SiHOCH₃_ad → CH₃O_ad + SiH_ad on ZrSi₂(021) (Si-term., c < a < b) / optB88-vdW//rev-vdW-DF2 (remark: the same calculation in rev-vdW-DF2 missed its lab check) / barrier height from the adsorbed reactant to the transition state: 0.51 eV
elementary step SiF₂CH₃* → CH₃* + SiF₂* on CoSi₂(110) with mixed Co/Si termination / rev-vdW-DF2 (remark: this method missed its lab check) / barrier height from the adsorbed reactant to the transition state: 0.80 eV
SiHCl₃* → SiHCl₂* + Cl* on Si-terminated C54-TiSi₂(111) with preadsorbed CH₃ at 8.8 nm⁻², 1.36 nm² cell / RPBE//rev-vdW-DF2 (remark: the surface itself rearranges; the layer rearranges into a higher form than its reference, and a lower one may exist; may include a further rebuilding of the surface; a lower path may have been missed; the reactant is unbound in this method, so this means little) / barrier height from the adsorbed reactant to the transition state: 3.04 eV
the reaction Ru(C6H6)(chd)* → Ru(C6H6)* + chd* on Ru(10-15), chd: 1,3-cyclohexadiene / RPBE//rev-vdW-DF2 (remark: an adsorbate's ring lies on the surface, and has nearly left its metal; the barrier may be too low, as DFT didn't follow the whole path; DFT didn't follow the whole path) / barrier height from the adsorbed reactant to the transition state: 0.39 eV
reaction Al(acac)I* → AlI* + acac* on Al/Cu-terminated θ-CuAl2(101), acac: acetylacetonate / optB88-vdW//rev-vdW-DF2 (remark: the same calculation in rev-vdW-DF2 missed its lab check) / barrier height from the adsorbed reactant to the transition state: 1.29 eV
reaction SiH3N(CH3)2* → N(CH3)2* + SiH3* on Si-terminated MnP-type RhSi(011) (axes b < a < c) precovered with 7.6 Cl per nm², 1.58 nm² cell / optB88-vdW//rev-vdW-DF2 (remark: the same calculation in rev-vdW-DF2 missed its lab check on clean surfaces' barriers; the layer rearranges into a higher form than its reference, and a lower one may exist) / barrier height from the adsorbed reactant to the transition state: 0.52 eV
cleavage of iodine from surface-bound AlHI₂, with AlHI and I both staying adsorbed, on NiAl(100) terminated by aluminum / optB88-vdW//rev-vdW-DF2 (remark: the same calculation in rev-vdW-DF2 missed its lab check; the saddle has no imaginary mode on a rigid slab; an earlier saddle may be higher) / barrier height from the adsorbed reactant to the transition state: 0.01 eV / transition-state energy referenced to the vapor-phase reactant: -2.96 eV
dissociation of adsorbed Co(CH₂CHCH₂)(CO)₃ into adsorbed Co(CH₂CHCH₂)(CO)₂ and CO on the Co/Si-terminated CoSi(100) surface bearing 15.4 H atoms per nm², 1.56 nm² cell / optB88-vdW//rev-vdW-DF2 (remark: the same calculation in rev-vdW-DF2 missed its lab check on clean surfaces' barriers; an adsorbed state may be short-lived) / barrier height from the adsorbed reactant to the transition state: 0.28 eV
reaction HI* → H* + I* on Rh(111) precovered with 1.3 hfac per nm², 1.57 nm² cell, hfac: hexafluoroacetylacetonate / RPBE//rev-vdW-DF2 (remark: the saddle is mainly another motion than the bond's breaking) / barrier height from the adsorbed reactant to the transition state: 0.18 eV / reverse activation barrier from the separately adsorbed products: 1.90 eV
H transfer to the surface (SiH₂I₂* → SiHI₂* + H*) on the Si-terminated Mo₃Si(110) slab with a preadsorbed Cl layer of 8.9 atoms nm⁻², 1.35 nm² cell / RPBE//rev-vdW-DF2 (remark: it may split as it lands; the barrier may be too high, as the path starts above the reactants' lowest state; the surface itself rearranges; the layer rearranges into a higher form than its reference, and a lower one may exist; the reactant is unbound in this method, so this means little) / barrier height from the adsorbed reactant to the transition state: 3.88 eV
the reaction Al(CH3)3* → Al(CH3)2* + CH3* on Al-terminated RuAl(100) precovered with 2.5 Me-amd per nm², 1.61 nm² cell, Me-amd: N,N'-dimethylacetamidinate / rev-vdW-DF2 (remark: this method missed its lab check on clean surfaces' barriers; the layer rearranges into a higher form than its reference, and a lower one may exist) / barrier height from the adsorbed reactant to the transition state: 0.96 eV / reverse activation barrier from the separately adsorbed products: 0.87 eV
the reaction Hf(CH3)2Cp2* → Hf(CH3)2(Cp)* + (Cp)* on Hf/N-terminated HfN(100) / r2SCAN+rVV10//rev-vdW-DF2 (remark: the same calculation in rev-vdW-DF2 missed its lab check; an adsorbed state has a lower form, perhaps behind a barrier; the saddle is mainly another motion than the bond's breaking) / barrier height from the adsorbed reactant to the transition state: 0.86 eV
SiCl₂F₂* → SiCl₂F* + F* on Si-terminated HfSi(210) (b < c < a) / r2SCAN+rVV10//rev-vdW-DF2 (remark: the same calculation in rev-vdW-DF2 missed its lab check; DFT didn't follow the whole path) / barrier height from the adsorbed reactant to the transition state: 0.33 eV / transition-state energy referenced to the vapor-phase reactant: -0.28 eV
reaction ZrCp2Cl* → ZrCp2* + Cl* on Al-terminated D023-ZrAl3(110) / rev-vdW-DF2 (remark: this method missed its lab check; the barrier may be far too high, as the path may not begin at the reactant's lowest pose) / barrier height from the adsorbed reactant to the transition state: 0.81 eV
SiH₂Cl₂(ads) → SiH₂Cl(ads) + Cl(ads) on tetragonal WSi₂(112) (Si termination, Si precoverage 14.5 nm⁻²), 1.24 nm² cell / rev-vdW-DF2 (remark: this method missed its lab check on clean surfaces' barriers; the surface itself rearranges; the layer rearranges into a lower form than its reference; an adsorbed state may be short-lived; the search may have missed a lower arrangement of the layer) / barrier height from the adsorbed reactant to the transition state: 0.57 eV
dissociation of adsorbed SiH₃N(CH₃)₂ into adsorbed N(CH₃)₂ and SiH₃ on the Ni/Si-terminated NiSi(111) surface bearing 6.9 Cl atoms per nm², 1.16 nm² cell / r2SCAN+rVV10//rev-vdW-DF2 (remark: the same calculation in rev-vdW-DF2 missed its lab check on clean surfaces' barriers; the layer rearranges into a higher form than its reference, and a lower one may exist; only an estimate, as no saddle converged) / barrier height from the adsorbed reactant to the transition state: 1.38 eV / transition-state energy referenced to the vapor-phase reactant: 0.56 eV